Relaxed structures from a DFT study of Si substituting for Hf at the (110) twin boundary in monoclinic HfO2

They can include metastable forms and reference structures, such as a clean host or a free molecule. Learned potentials proposed many of the starting structures, and made any amorphous part.

A periodic cell (107 Hf, 216 O and 1 Si atoms), relaxed in r2SCAN:
324
Lattice="9.7484 7.2311 0 -6.1364 7.2311 0 0 0 32.7046" pbc="T T T"
Hf 1.794 3.044 0.006
Hf 0.952 10.275 0.007
Hf 6.246 10.276 0.005
O -1.838 4.413 0.111
O 3.457 4.411 0.111
O -2.394 8.152 0.129
O 2.899 8.153 0.129
O 8.194 8.152 0.129
O 2.616 11.643 0.112
Hf -4.008 6.698 0.162
Hf 1.285 6.698 0.161
Hf 6.58 6.697 0.161
O 1.06 1.143 0.443
O 0.219 8.375 0.446
O 5.513 8.374 0.443
O -0.204 6.227 1.81
O 5.09 6.228 1.808
O -2.866 6.3 1.818
O 2.428 6.3 1.817
O 7.723 6.3 1.818
O 4.249 13.459 1.808
Hf -0.524 0.765 1.938
Hf -1.367 7.997 1.941
Hf 3.928 7.997 1.938
O 2.185 3.254 1.984
O 1.342 10.487 1.987
O 6.639 10.485 1.983
Hf -1.477 4.567 2.173
Hf 3.817 4.566 2.175
Hf 2.975 11.799 2.176
O -0.44 2.822 2.263
O -1.282 10.053 2.265
O 4.014 10.054 2.261
O 1.097 1.023 3.32
O 0.254 8.255 3.321
O 5.55 8.255 3.318
Hf -4.077 6.493 3.555
Hf 1.216 6.492 3.553
Hf 6.51 6.492 3.552
Hf 1.169 3.03 3.734
Hf 0.325 10.263 3.737
Hf 5.619 10.265 3.729
O -2.367 7.761 3.777
O 2.925 7.764 3.773
O 8.223 7.76 3.773
O -0.046 4.773 3.923
O 5.249 4.775 3.922
O 4.406 12.007 3.922
O -2.678 4.75 3.96
O 2.616 4.75 3.962
O 1.775 11.983 3.965
O -0.215 2.554 5.416
O 2.432 2.606 5.385
O -1.06 9.789 5.417
O 1.59 9.841 5.389
O 4.237 9.791 5.411
O 6.886 9.841 5.38
Hf -1.424 4.321 5.636
Hf 3.867 4.321 5.639
O -4.026 6.865 5.561
O 1.269 6.865 5.558
O 6.563 6.871 5.556
Hf 3.024 11.553 5.643
Hf -2.321 8.114 5.803
Hf 2.971 8.117 5.795
Hf 8.27 8.113 5.794
O -1.385 6.326 6.076
O 3.909 6.332 6.072
O 3.068 13.561 6.084
O 0.29 4.567 6.881
O 5.585 4.572 6.878
O 4.747 11.802 6.881
Hf 1.22 2.781 7.17
Hf 0.373 10.014 7.178
Hf 5.673 10.012 7.154
Hf -4.971 6.575 7.347
Hf 0.318 6.574 7.342
Hf 5.611 6.578 7.338
O -2.352 4.011 7.429
O 2.932 4.016 7.427
O 2.096 11.248 7.434
O -0.895 8.337 7.55
O 4.399 8.349 7.543
O -0.052 1.11 7.554
O -3.544 8.286 7.591
O 1.749 8.287 7.59
O 7.048 8.297 7.587
O -3.721 6.137 9.018
O -1.068 6.09 9.041
O 1.574 6.12 9.009
O 4.224 6.103 9.024
O 6.877 6.141 8.995
O 3.395 13.331 9.057
O 1.238 3.155 9.19
Hf 3.011 7.854 9.238
Hf 8.319 7.86 9.231
O 0.399 10.408 9.186
O 5.702 10.406 9.174
Hf -2.284 7.86 9.263
Hf -2.328 4.412 9.438
Hf 2.959 4.401 9.444
Hf 2.108 11.65 9.451
O -1.383 2.633 9.719
O -2.234 9.861 9.67
O 3.053 9.87 9.703
O 0.228 0.858 10.601
O -0.611 8.084 10.57
O 4.678 8.101 10.56
Hf -4.933 6.323 10.806
Hf 0.352 6.314 10.781
Hf 5.645 6.322 10.774
Hf 0.299 2.866 11.02
O -3.255 7.585 11.039
O 2.017 7.606 10.988
O 7.33 7.616 10.988
Hf -0.559 10.112 11.018
Hf 4.74 10.121 10.96
O 4.383 4.673 11.146
O 1.735 4.533 11.224
O -3.558 4.597 11.207
O -0.907 4.643 11.177
O 0.894 11.842 11.21
O 3.539 11.883 11.199
O -2.054 9.734 12.523
O 0.7 9.722 12.649
O -1.118 2.521 12.693
O 3.368 9.729 12.691
O 5.971 9.724 12.658
O 1.488 2.404 12.826
Hf -2.336 4.198 12.848
O 0.517 6.553 12.817
O 5.799 6.629 12.794
Hf 2.993 4.208 12.866
O -4.814 6.644 12.871
Hf 2.072 11.362 12.877
Hf 7.491 7.939 12.967
Hf 2.153 7.963 12.984
Hf -3.098 7.967 13.054
O -2.119 6.168 13.203
O 3.191 6.236 13.173
O 2.302 13.389 13.233
O 4.559 4.401 14.388
O -1.535 8.219 14.453
Hf 4.868 9.871 14.475
Hf 0.388 2.725 14.623
O -3.42 4.114 14.588
O 1.902 4.166 14.593
Hf -0.514 6.5 14.6
Hf 4.768 6.467 14.601
O 6.302 8.169 14.645
O 3.616 11.528 14.609
Hf 3.882 13.62 14.597
O -0.754 0.952 14.679
O -0.843 4.337 14.681
O 0.997 8.167 14.674
O 3.624 8.214 14.702
O 1.054 11.287 14.673
Hf -0.516 9.902 14.839
O -4.081 7.958 15.02
O -2.252 6.205 16.047
O 3.137 6.158 16.079
O 2.317 13.39 16.132
Hf 2.126 7.9 16.346
Hf 7.414 7.856 16.337
Hf -2.527 4.112 16.434
Si -3.523 7.155 16.36
O -1.934 10.025 16.442
O 1.18 2.751 16.523
Hf 2.759 4.204 16.456
O -4.849 6.158 16.451
O 0.412 6.526 16.468
O 5.729 6.525 16.464
O 5.714 9.81 16.52
Hf 1.987 11.38 16.474
O -1.396 2.458 16.706
O 0.558 9.698 16.652
O 3.117 9.714 16.744
O -3.484 7.56 17.957
O -3.699 4.533 18.125
O -1.087 4.626 18.097
O 1.576 4.604 18.144
O 0.725 11.801 18.087
O 4.189 4.664 18.208
Hf -0.763 10.107 18.245
O 3.364 11.845 18.174
Hf 0.104 2.881 18.279
O 1.83 7.577 18.328
O 7.115 7.615 18.319
Hf 4.566 10.072 18.278
Hf 0.167 6.302 18.485
Hf 5.459 6.3 18.506
Hf -5.187 6.249 18.552
O 0.038 0.813 18.652
O -0.842 8.074 18.674
O 4.467 8.057 18.692
O -2.521 9.811 19.478
O -1.578 2.607 19.615
O 2.858 9.839 19.63
Hf -2.518 4.361 19.858
Hf 2.757 4.408 19.871
Hf 1.892 11.592 19.875
Hf -2.494 7.854 19.965
O 1.024 3.149 20.115
Hf 2.8 7.841 20.076
Hf 8.096 7.839 20.068
O 0.149 10.396 20.112
O 5.491 10.376 20.123
O -1.297 6.081 20.219
O -3.939 6.195 20.202
O 1.355 6.108 20.316
O 4.01 6.1 20.291
O 6.654 6.114 20.297
O 3.167 13.307 20.256
O -0.283 1.087 21.739
O -3.778 8.259 21.672
O -1.167 8.322 21.669
O 1.498 8.275 21.705
O 6.814 8.27 21.699
O 4.165 8.326 21.763
O 2.73 3.949 21.869
O -2.602 4.01 21.877
Hf 0.068 6.552 21.942
O 1.846 11.213 21.88
Hf 5.373 6.548 21.959
Hf -5.213 6.561 21.958
Hf 0.983 2.762 22.12
Hf 0.123 9.987 22.124
Hf 5.429 10 22.132
O 0.056 4.55 22.418
O 5.353 4.552 22.438
O 4.5 11.788 22.404
O -1.654 6.306 23.182
O 3.632 6.295 23.195
O 2.806 13.537 23.186
Hf -2.585 8.09 23.453
Hf 2.712 8.092 23.483
Hf 8.011 8.093 23.485
Hf -1.675 4.302 23.669
Hf 3.62 4.295 23.671
O -4.307 6.87 23.743
O 0.981 6.872 23.744
Hf 2.772 11.531 23.67
O 6.285 6.873 23.756
O -0.468 2.529 23.87
O 2.183 2.573 23.916
O -1.302 9.74 23.854
O 1.34 9.809 23.919
O 3.983 9.771 23.877
O 6.637 9.813 23.915
O -2.956 4.733 25.321
O 2.337 4.729 25.322
O 1.498 11.965 25.323
O -0.311 4.774 25.367
O 4.985 4.768 25.368
O 4.144 12.01 25.368
O -2.615 7.682 25.48
O 2.678 7.683 25.491
O 7.974 7.683 25.494
Hf 0.903 3.008 25.564
Hf 0.063 10.238 25.566
Hf 5.354 10.243 25.567
Hf 0.952 6.45 25.758
Hf 6.247 6.45 25.764
Hf -4.338 6.453 25.761
O 0.863 1.002 26.035
O 0.023 8.234 26.039
O 5.316 8.236 26.037
O -0.79 2.769 26.868
O -1.634 9.998 26.863
O 3.663 10.001 26.869
Hf -1.75 4.543 27.124
Hf 3.543 4.542 27.123
Hf 2.704 11.777 27.125
O 1.86 3.271 27.337
Hf -1.7 7.983 27.284
Hf 3.597 7.984 27.292
Hf 8.893 7.985 27.295
O 1.02 10.504 27.337
O 6.315 10.504 27.338
O -0.499 6.219 27.497
O 4.796 6.219 27.497
O -3.148 6.27 27.529
O 2.147 6.269 27.53
O 7.443 6.269 27.534
O 3.956 13.452 27.5
O 0.513 1.162 29.006
O -2.955 8.38 28.971
O -0.329 8.393 29.004
O 2.34 8.382 28.973
O 4.966 8.392 29.005
O 7.635 8.382 28.974
O 3.428 4.238 29.149
O -1.868 4.24 29.15
Hf -4.409 6.672 29.191
Hf 0.885 6.672 29.189
Hf 6.18 6.671 29.192
O 2.585 11.47 29.15
Hf 1.738 2.921 29.339
Hf 0.896 10.151 29.339
Hf 6.191 10.152 29.339
O 0.741 4.662 29.553
O 6.035 4.661 29.553
O 5.194 11.893 29.553
O -0.674 6.496 30.797
O 4.62 6.496 30.797
Hf -1.807 8.2 30.785
Hf 3.487 8.2 30.787
Hf 8.783 8.201 30.788
O 3.779 13.727 30.796
O -3.366 6.816 30.927
O 1.928 6.816 30.926
O 7.224 6.815 30.927
O 2.937 2.702 31.035
Hf -0.851 4.404 30.991
Hf 4.444 4.403 30.991
O 2.095 9.933 31.036
O 7.39 9.934 31.036
Hf 3.602 11.635 30.991
O 0.299 2.643 31.071
O -0.542 9.873 31.071
O 4.752 9.874 31.071
O 0.764 4.74 32.436
O 6.059 4.739 32.436
O 5.218 11.971 32.434

A periodic cell (108 Hf and 216 O atoms), relaxed in r2SCAN:
324
Lattice="9.7484 7.2311 0 -6.1364 7.2311 0 0 0 32.7046" pbc="T T T"
Hf 1.76 3.063 0.027
Hf 0.918 10.295 0.027
Hf 6.213 10.294 0.027
O -1.895 4.473 0.096
O 3.4 4.473 0.096
O -2.309 8.082 0.115
O 2.986 8.082 0.115
O 8.281 8.082 0.115
O 2.558 11.704 0.096
Hf -3.951 6.677 0.187
Hf 1.344 6.677 0.187
Hf 6.638 6.677 0.187
O 1.139 1.13 0.462
O 0.298 8.361 0.462
O 5.593 8.361 0.462
O -0.15 6.24 1.823
O 5.144 6.24 1.823
O -2.81 6.302 1.848
O 2.485 6.302 1.848
O 7.78 6.302 1.848
O 4.303 13.471 1.823
Hf -0.464 0.774 1.93
Hf -1.306 8.005 1.93
Hf 3.989 8.005 1.93
O 2.287 3.217 1.987
O 1.445 10.448 1.987
O 6.74 10.448 1.987
O -0.329 2.85 2.183
Hf -1.418 4.573 2.15
Hf 3.876 4.573 2.15
O -1.17 10.081 2.183
O 4.125 10.081 2.183
Hf 3.035 11.804 2.15
O 1.139 1.03 3.34
O 0.297 8.261 3.34
O 5.592 8.261 3.34
Hf -4.017 6.51 3.56
Hf 1.278 6.51 3.56
Hf 6.573 6.51 3.56
Hf 1.247 3.041 3.721
Hf 0.406 10.272 3.721
Hf 5.701 10.272 3.721
O -2.319 7.808 3.762
O 2.976 7.808 3.762
O 8.271 7.808 3.762
O -2.597 4.757 3.947
O 0.033 4.773 3.909
O 2.698 4.757 3.947
O 5.328 4.773 3.909
O 1.857 11.988 3.947
O 4.487 12.004 3.909
O -0.136 2.578 5.405
O 2.513 2.626 5.372
O -0.977 9.809 5.405
O 4.318 9.809 5.405
O 1.671 9.857 5.372
O 6.966 9.857 5.372
Hf -1.341 4.343 5.622
Hf 3.954 4.343 5.622
O -3.927 6.872 5.561
O 1.368 6.872 5.561
O 6.663 6.872 5.561
Hf 3.113 11.575 5.622
Hf -2.235 8.134 5.786
Hf 3.059 8.134 5.786
Hf 8.354 8.134 5.786
O -1.286 6.355 6.05
O 4.008 6.355 6.05
O 3.167 13.586 6.05
O 0.377 4.591 6.868
O 5.672 4.591 6.868
O 4.83 11.823 6.868
Hf 1.306 2.804 7.141
Hf 0.465 10.035 7.141
Hf 5.76 10.035 7.141
Hf -4.885 6.598 7.335
Hf 0.41 6.598 7.335
Hf 5.705 6.598 7.335
O -2.268 4.039 7.412
O 3.027 4.039 7.412
O 2.186 11.271 7.412
O 0.037 1.133 7.535
O -0.804 8.364 7.535
O 4.49 8.364 7.535
O -3.453 8.319 7.578
O 1.842 8.319 7.578
O 7.137 8.319 7.578
O -0.968 6.116 9.029
O 4.327 6.116 9.029
O -3.615 6.161 8.986
O 1.68 6.161 8.986
O 6.975 6.161 8.986
O 3.486 13.347 9.029
O 1.337 3.21 9.152
Hf -2.182 7.882 9.229
Hf 3.112 7.882 9.229
Hf 8.407 7.882 9.229
O 0.496 10.441 9.152
O 5.791 10.441 9.152
Hf -2.237 4.445 9.424
Hf 3.058 4.445 9.424
Hf 2.216 11.676 9.424
O -1.308 2.657 9.697
O -2.15 9.888 9.696
O 3.145 9.888 9.696
O 0.357 0.894 10.512
O -0.484 8.126 10.512
O 4.811 8.125 10.512
Hf -4.832 6.345 10.778
Hf 0.463 6.345 10.778
Hf 5.758 6.345 10.778
Hf 0.41 2.905 10.942
Hf -0.431 10.136 10.942
Hf 4.864 10.136 10.942
O -3.139 7.606 11.004
O 2.156 7.606 11.004
O 7.451 7.606 11.004
O -3.444 4.622 11.193
O 1.851 4.622 11.193
O -0.795 4.67 11.159
O 4.5 4.67 11.159
O 1.01 11.854 11.193
O 3.658 11.902 11.159
O 1.667 2.49 12.616
O 0.825 9.721 12.616
O 6.12 9.721 12.616
O -0.964 2.474 12.655
O -1.805 9.705 12.655
O 3.49 9.705 12.655
Hf -2.177 4.207 12.843
Hf 3.117 4.207 12.843
O -4.751 6.675 12.802
O 0.544 6.675 12.802
O 5.839 6.675 12.802
Hf 2.276 11.438 12.843
Hf -3.051 7.97 13.005
Hf 2.244 7.97 13.005
Hf 7.538 7.97 13.005
O -2.072 6.218 13.226
O 3.223 6.218 13.226
O 2.381 13.449 13.226
Hf 0.487 2.675 14.412
O -0.599 4.4 14.373
O 4.696 4.4 14.373
Hf -0.355 9.906 14.412
Hf 4.94 9.906 14.412
O 3.855 11.631 14.373
O -3.215 4.027 14.578
O 2.08 4.027 14.578
Hf -0.467 6.474 14.634
Hf 4.828 6.474 14.634
O 1.238 11.258 14.578
Hf 3.986 13.705 14.634
O -0.781 1.008 14.743
O -4.258 8.177 14.72
O -1.622 8.239 14.743
O 1.037 8.177 14.72
O 3.673 8.239 14.743
O 6.332 8.177 14.72
O -2.068 6.116 16.104
O 3.227 6.115 16.104
O 2.385 13.347 16.104
O -4.755 6.389 16.448
O 0.54 6.389 16.448
O 5.834 6.389 16.448
Hf -3.116 7.799 16.38
Hf 2.179 7.799 16.38
Hf 7.474 7.799 16.38
O 0.952 2.781 16.467
Hf -2.7 4.186 16.539
Hf 2.595 4.186 16.539
O 0.111 10.012 16.467
O 5.406 10.012 16.467
Hf 1.753 11.417 16.539
O -1.655 2.501 16.814
O -2.496 9.732 16.814
O 2.799 9.732 16.814
O -3.841 4.56 18.2
O -1.206 4.622 18.175
O 1.453 4.561 18.2
O 4.089 4.622 18.175
O 0.612 11.792 18.2
O 3.248 11.853 18.175
Hf -0.051 2.857 18.282
O -3.644 7.646 18.339
O 1.65 7.646 18.339
O 6.945 7.646 18.339
Hf -0.892 10.089 18.282
Hf 4.402 10.088 18.282
O -0.187 0.781 18.534
Hf -5.233 6.29 18.502
Hf 0.062 6.29 18.502
Hf 5.357 6.29 18.502
O -1.029 8.012 18.534
O 4.266 8.012 18.534
O -1.654 2.601 19.693
O -2.495 9.832 19.693
O 2.8 9.832 19.693
Hf -2.635 4.352 19.912
Hf 2.66 4.352 19.912
Hf 1.819 11.584 19.912
O 0.962 3.054 20.114
Hf -2.604 7.822 20.073
Hf 2.691 7.822 20.073
Hf 7.986 7.822 20.073
O 0.121 10.285 20.114
O 5.416 10.285 20.114
O -4.055 6.105 20.299
O -1.39 6.09 20.261
O 1.24 6.105 20.299
O 3.905 6.09 20.261
O 6.535 6.105 20.299
O 3.063 13.321 20.261
O -3.869 8.236 21.724
O 1.425 8.236 21.724
O 6.72 8.236 21.724
O -0.379 1.053 21.757
O -1.221 8.284 21.757
O 4.074 8.284 21.757
O -2.725 3.991 21.913
O 2.57 3.991 21.913
O 1.728 11.222 21.913
Hf -5.311 6.519 21.974
Hf -0.016 6.519 21.974
Hf 5.279 6.519 21.974
Hf 0.879 2.728 22.138
Hf 0.037 9.959 22.138
Hf 5.332 9.959 22.138
O -0.071 4.508 22.401
O 5.224 4.508 22.401
O 4.383 11.739 22.401
O -1.734 6.271 23.22
O 3.561 6.271 23.22
O 2.72 13.502 23.22
Hf -2.663 8.058 23.492
Hf 2.632 8.058 23.492
Hf 7.927 8.058 23.492
Hf -1.767 4.265 23.687
Hf 3.528 4.265 23.687
Hf 2.687 11.496 23.687
O -4.384 6.823 23.764
O 0.911 6.823 23.764
O 6.206 6.823 23.764
O -0.552 2.498 23.887
O 2.096 2.543 23.93
O -1.394 9.73 23.887
O 3.901 9.73 23.887
O 1.254 9.775 23.93
O 6.549 9.774 23.93
O -3.037 4.701 25.338
O 2.258 4.701 25.338
O 1.416 11.932 25.338
O -0.389 4.747 25.381
O 4.906 4.747 25.381
O 4.065 11.978 25.381
O -2.694 7.653 25.504
O 2.601 7.653 25.504
O 7.896 7.653 25.504
Hf 0.826 2.98 25.581
Hf -0.016 10.211 25.581
Hf 5.279 10.211 25.581
Hf -4.415 6.418 25.776
Hf 0.88 6.418 25.776
Hf 6.175 6.418 25.776
O 0.793 0.974 26.048
O -0.049 8.205 26.048
O 5.246 8.205 26.048
O -0.873 2.737 26.864
O -1.714 9.968 26.864
O 3.581 9.968 26.864
Hf -1.82 4.517 27.13
Hf 3.475 4.517 27.13
Hf 2.633 11.748 27.13
Hf -1.767 7.957 27.294
Hf 3.528 7.957 27.294
Hf 8.823 7.957 27.294
O 1.782 3.256 27.356
O 0.94 10.487 27.356
O 6.235 10.487 27.356
O -3.208 6.24 27.545
O -0.562 6.192 27.511
O 2.087 6.24 27.545
O 4.733 6.192 27.511
O 7.382 6.24 27.545
O 3.892 13.423 27.511
O 0.449 1.158 29.007
O -3.023 8.372 28.968
O -0.393 8.389 29.006
O 2.272 8.372 28.968
O 4.902 8.389 29.007
O 7.566 8.372 28.968
O -1.901 4.187 29.154
O 3.394 4.188 29.154
Hf -4.474 6.655 29.195
Hf 0.82 6.655 29.195
Hf 6.115 6.655 29.195
O 2.553 11.419 29.154
Hf 1.695 2.892 29.358
Hf 0.853 10.124 29.358
Hf 6.148 10.124 29.358
O 0.716 4.645 29.578
O 6.011 4.645 29.578
O 5.169 11.876 29.578
O -0.759 6.462 30.725
O 4.536 6.462 30.725
O 3.695 13.693 30.725
Hf -1.843 8.187 30.764
Hf 3.452 8.187 30.764
Hf 8.746 8.187 30.764
O -3.437 6.836 30.93
O 1.858 6.836 30.93
O 7.153 6.836 30.93
Hf -0.889 4.388 30.986
Hf 4.405 4.388 30.986
Hf 3.564 11.62 30.986
O 0.266 2.623 31.095
O 2.901 2.686 31.072
O -0.575 9.854 31.095
O 2.06 9.917 31.072
O 4.72 9.854 31.095
O 7.355 9.917 31.072
O 0.712 4.747 32.456
O 6.007 4.747 32.456
O 5.166 11.978 32.456

A slab (107 Hf, 216 O and 1 Si atoms), relaxed in r2SCAN:
324
Lattice="9.7484 7.2311 0 -6.1364 7.2311 0 0 0 44.69" pbc="T T F"
O -2.313 5.348 6.26
O 1.849 13.088 6.461
O 2.415 5.972 6.775
Hf -2.579 7.193 7.127
Hf 7.202 7.644 7.117
Hf 1.663 7.884 7.223
O -1.113 2.166 7.341
O 5.474 6.761 7.302
O -4.548 6.901 7.268
O 6 9.471 7.341
O 3.105 9.553 7.33
O 0.588 9.704 7.27
O 1.676 3.238 7.378
Hf -2.384 3.781 7.376
O -2.027 9.069 7.383
Hf 1.918 11.333 7.362
O -0.169 6.97 7.455
Si 2.445 4.638 7.682
O 3.945 4.544 8.52
O 3.366 11.87 8.717
O -1.072 4.499 8.838
Hf -0.933 9.918 8.773
O 5.976 11.608 8.775
O 0.58 11.734 8.815
Hf 0.244 2.742 8.867
Hf 4.534 9.947 8.874
O 1.519 4.908 9.04
O -2.785 6.853 9.044
O 7.334 7.249 8.99
Hf -4.961 6.246 9.073
O 1.817 7.526 9.076
Hf 5.396 6.218 9.188
Hf 0.004 6.311 9.391
O 0.32 0.813 9.524
O 4.551 8.042 9.578
O -0.66 8.189 9.828
O -1.661 2.481 10.173
O -2.649 9.741 10.162
O 2.777 9.817 10.224
Hf -2.564 4.281 10.597
Hf 1.817 11.576 10.645
Hf 2.694 4.324 10.688
Hf 8.133 7.778 10.817
O 5.427 10.367 10.842
O 0.921 3.206 10.854
O 3.987 5.97 10.907
Hf -2.467 7.81 10.873
Hf 2.796 7.835 10.854
O 0.034 10.502 10.907
O -3.945 6.085 11.023
O 6.622 6.104 11.041
O 3.14 13.235 10.991
O -1.271 5.969 11.078
O 1.373 6.158 11.176
O -3.819 8.246 12.441
O 6.809 8.23 12.42
O -0.312 1.058 12.464
O -1.186 8.285 12.524
O 1.495 8.312 12.472
O 4.146 8.28 12.47
O -2.546 3.876 12.579
O 2.721 3.878 12.627
Hf -5.237 6.495 12.646
O 1.873 11.149 12.608
Hf 5.366 6.511 12.687
Hf 0.071 6.526 12.752
Hf 0.101 9.982 12.845
Hf 5.422 9.958 12.838
Hf 0.939 2.722 12.873
O 0.086 4.534 13.247
O 5.357 4.553 13.246
O 4.53 11.752 13.193
O -1.715 6.253 13.931
O 3.573 6.263 13.878
O 2.752 13.487 13.893
Hf -2.619 8.067 14.236
Hf 2.697 8.082 14.239
Hf 7.994 8.058 14.213
Hf -1.693 4.266 14.416
Hf 3.605 4.281 14.441
Hf 2.767 11.504 14.42
O -4.359 6.865 14.49
O 0.952 6.891 14.533
O 6.235 6.882 14.492
O -0.478 2.484 14.609
O -1.33 9.735 14.63
O 3.983 9.725 14.608
O 2.161 2.556 14.674
O 1.341 9.804 14.685
O 6.628 9.788 14.654
O -2.977 4.711 16.059
O 2.319 4.722 16.072
O -0.332 4.76 16.117
O 4.962 4.769 16.118
O 1.479 11.961 16.061
O 4.123 11.989 16.105
O -2.618 7.646 16.233
O 2.691 7.641 16.237
O 7.979 7.642 16.22
Hf 0.887 2.994 16.314
Hf 0.049 10.227 16.303
Hf 5.348 10.224 16.3
Hf -4.356 6.431 16.494
Hf 0.944 6.431 16.526
Hf 6.241 6.435 16.503
O 0.87 0.994 16.799
O 0.032 8.229 16.808
O 5.33 8.228 16.799
O -0.825 2.745 17.581
O -1.664 9.981 17.587
O 3.636 9.98 17.58
Hf -1.764 4.534 17.858
Hf 3.537 4.534 17.869
Hf 2.694 11.763 17.857
Hf -1.703 7.975 18.029
Hf 3.597 7.977 18.033
Hf 8.886 7.971 18.024
O 1.833 3.285 18.091
O 0.994 10.518 18.087
O 6.287 10.514 18.086
O -0.499 6.205 18.247
O 4.799 6.208 18.246
O 3.954 13.434 18.237
O -3.146 6.255 18.274
O 2.153 6.258 18.288
O 7.445 6.26 18.276
O 0.508 1.174 19.736
O -2.963 8.39 19.699
O -0.334 8.406 19.742
O 2.334 8.392 19.701
O 4.964 8.407 19.741
O 7.628 8.389 19.699
O -1.834 4.2 19.881
O 3.459 4.201 19.887
Hf -4.413 6.672 19.921
Hf 0.881 6.674 19.932
Hf 6.178 6.674 19.925
O 2.618 11.433 19.881
Hf 1.754 2.909 20.09
Hf 0.915 10.144 20.086
Hf 6.21 10.143 20.086
O 0.781 4.665 20.318
O 6.075 4.665 20.315
O 5.234 11.895 20.314
O -0.702 6.48 21.462
O 4.594 6.481 21.461
Hf -1.786 8.206 21.498
Hf 3.511 8.207 21.5
Hf 8.805 8.205 21.496
O 3.752 13.711 21.457
Hf -0.828 4.405 21.719
Hf 4.468 4.406 21.722
O -3.383 6.86 21.662
O 1.914 6.859 21.666
O 7.209 6.858 21.664
Hf 3.626 11.637 21.718
O 0.327 2.639 21.826
O 2.962 2.703 21.803
O -0.514 9.872 21.827
O 2.121 9.937 21.8
O 4.781 9.872 21.826
O 7.416 9.935 21.8
O 0.775 4.765 23.187
O 6.072 4.765 23.187
O 5.23 11.997 23.185
Hf 1.821 3.08 23.462
O -1.83 4.482 23.536
O 3.465 4.481 23.537
Hf 0.98 10.311 23.461
Hf 6.274 10.312 23.46
O 2.625 11.713 23.536
Hf -3.9 6.698 23.622
Hf 1.393 6.698 23.626
Hf 6.689 6.699 23.624
O -2.258 8.103 23.555
O 3.035 8.106 23.556
O 8.331 8.104 23.554
O 1.19 1.151 23.901
O 0.348 8.382 23.902
O 5.642 8.382 23.901
O -2.758 6.318 25.283
O -0.099 6.255 25.259
O 2.537 6.318 25.284
O 5.196 6.256 25.259
O 7.832 6.318 25.284
O 4.355 13.486 25.259
Hf -0.414 0.789 25.371
O 2.328 3.243 25.425
Hf -1.255 8.021 25.372
Hf 4.04 8.021 25.372
O 1.486 10.475 25.424
O 6.781 10.474 25.424
O -0.288 2.863 25.635
Hf -1.37 4.59 25.594
Hf 3.926 4.59 25.595
O -1.13 10.094 25.636
O 4.165 10.094 25.636
Hf 3.084 11.821 25.594
O 1.194 1.047 26.774
O 0.352 8.278 26.774
O 5.647 8.279 26.774
Hf -3.967 6.525 26.994
Hf 1.328 6.525 26.995
Hf 6.624 6.525 26.995
Hf 1.291 3.058 27.159
O -2.265 7.817 27.206
O 3.03 7.817 27.206
O 8.325 7.817 27.206
Hf 0.45 10.289 27.158
Hf 5.745 10.29 27.158
O 0.078 4.792 27.349
O 5.373 4.792 27.349
O 4.531 12.023 27.349
O -2.553 4.771 27.391
O 2.742 4.771 27.392
O 1.901 12.002 27.391
O -0.09 2.592 28.842
O 2.559 2.637 28.813
O -0.931 9.823 28.842
O 4.364 9.823 28.842
O 1.718 9.868 28.813
O 7.013 9.868 28.813
O -3.886 6.894 28.994
O 1.409 6.894 28.995
O 6.704 6.894 28.995
Hf -1.298 4.354 29.068
Hf 3.997 4.354 29.069
Hf 3.156 11.585 29.068
Hf -2.193 8.152 29.233
Hf 3.102 8.152 29.233
Hf 8.397 8.152 29.233
O -1.246 6.367 29.488
O 4.049 6.367 29.488
O 3.207 13.598 29.488
O 0.43 4.608 30.297
O 5.725 4.608 30.297
O 4.884 11.839 30.297
Hf 1.351 2.815 30.573
Hf 0.51 10.046 30.572
Hf 5.805 10.046 30.572
Hf -4.85 6.617 30.756
Hf 0.445 6.617 30.757
Hf 5.74 6.617 30.756
O -2.214 4.041 30.863
O 3.081 4.041 30.863
O 2.24 11.272 30.863
O 0.073 1.149 30.971
O -3.418 8.321 31.029
O 1.877 8.321 31.029
O 7.172 8.321 31.029
O -0.768 8.381 30.971
O 4.527 8.381 30.971
O -0.925 6.121 32.447
O 4.37 6.121 32.447
O -3.567 6.157 32.419
O 1.728 6.157 32.419
O 7.023 6.157 32.419
O 3.528 13.352 32.447
O 1.366 3.237 32.583
O 0.524 10.468 32.583
O 5.819 10.468 32.583
Hf -2.155 7.878 32.703
Hf 3.14 7.878 32.703
Hf 8.435 7.878 32.702
Hf -2.195 4.453 32.891
Hf 3.1 4.453 32.891
Hf 2.258 11.684 32.891
O -1.287 2.653 33.132
O -2.128 9.884 33.133
O 3.167 9.884 33.133
O 0.405 0.896 33.93
O -0.436 8.127 33.93
O 4.858 8.127 33.93
Hf -4.781 6.336 34.141
Hf 0.513 6.336 34.141
Hf 5.808 6.336 34.141
Hf 0.422 2.927 34.332
Hf -0.419 10.158 34.332
Hf 4.876 10.158 34.332
O -3.082 7.585 34.489
O 2.212 7.585 34.489
O 7.507 7.585 34.489
O -0.762 4.687 34.569
O 4.533 4.687 34.569
O 3.692 11.918 34.569
O -3.418 4.597 34.665
O 1.877 4.597 34.665
O 1.036 11.828 34.665
O 1.659 2.399 35.987
O 0.818 9.631 35.987
O 6.112 9.631 35.987
O -0.968 2.499 36.104
O -1.809 9.73 36.104
O 3.486 9.73 36.104
O -4.725 6.636 36.174
O 0.57 6.636 36.174
O 5.864 6.636 36.174
Hf -2.229 4.174 36.42
Hf 3.066 4.174 36.42
Hf 2.225 11.405 36.42
Hf -3.082 8.009 36.577
Hf 2.213 8.009 36.577
Hf 7.508 8.009 36.577
O -2.099 6.205 36.689
O 3.196 6.205 36.689
O 2.355 13.436 36.689
Hf 0.501 2.601 37.681
Hf -0.341 9.833 37.681
Hf 4.954 9.833 37.681
O -0.565 4.444 37.846
O 4.73 4.444 37.846
Hf -0.446 6.515 37.805
Hf 4.849 6.515 37.805
O 3.889 11.675 37.846
Hf 4.007 13.746 37.805
O 2.029 3.839 38.043
O 1.187 11.07 38.043
O 6.482 11.07 38.043
O -0.78 0.963 38.125
O -1.621 8.194 38.125
O 3.674 8.194 38.125
O -4.407 8.101 38.186
O 0.887 8.101 38.186
O 6.182 8.101 38.186
